DFT results

optB88-vdW run on TaW₄S₉Te (R3m), neutral S vacancy (site 6 of 9), 45-site supercell, all Δμ = 0 relative to the elemental phases (remark: doubtful: it includes the strain energy of another functional's geometry) finished: formation energy E_f = 3.32 eV